DFT results

When a (100)-cut slab of K2NaScF6 (about 12 Å thick) is calculated with DFT-r2SCAN, the computed electronic band gap is 5.77 eV.
When the Pt3AuZn4 (110) surface (P4/mmm) (10.1 Å film) is calculated with r²SCAN+SOC, the computed electronic band gap is 0.00 eV.
We ran DFT-HSE06 on the Ti3Cu2Ga (101) surface (P4/mmm) (10.8 Å film) and found that its computed electronic band gap is 0.00 eV.
We ran optB88-vdW on the Sc3ZnN (10-10) surface (R-3c) (5.3 Å film) and found that its computed electronic band gap is 0.00 eV.
We ran DFT-HSE06 on the Al2NP (11-20) surface (R3m) (5.2 Å film) and found that its computed electronic band gap is 1.70 eV.
When Al3Ga3P5As (P1) is calculated with DFT-HSE06, the computed electronic band gap is 2.16 eV.
When the Sr2Ag2Ga (100) surface (C2/c) (10.0 Å film) is calculated with optB88-vdW, the computed electronic band gap is 0.00 eV.
We ran r²SCAN+SOC on the (100) surface of TiRh2Si (I4/mmm) (7.8 Å film) and found that its computed electronic band gap is 0.00 eV.
When SrGa6 (P4/mmm) is calculated with DFT-HSE06, the computed electronic band gap is 0.00 eV.
When CsRbPdH2 (Cmcm) is calculated with LC-ωPBE, the computed electronic band gap is 6.23 eV.
We ran DFT-r2SCAN on the FeRh4 (001) surface (I4/mmm) (9.2 Å film) (remark: not the ground state; doubtful) and found that its computed electronic band gap is 0.00 eV.
When SrLa4Pt4 (I4/m) is calculated with DFT-r2SCAN, the computed electronic band gap is 0.00 eV.
We ran DFT-HSE06 on the CuBi3O6 (110) surface (P2/m) (9.5 Å film) and found that its computed electronic band gap is 1.32 eV.
When Sc4Ru3Co (I4/mmm) is calculated with HSE03, the computed electronic band gap is 0.00 eV.
When the Ti4NO (110) surface (I41md) (12.3 Å film) is calculated with PBEsol+DMFT, the computed electronic band gap is 0.00 eV.
We ran DFT-r2SCAN on Ag5Te2S (C2/c) and found that its computed electronic band gap is 0.00 eV.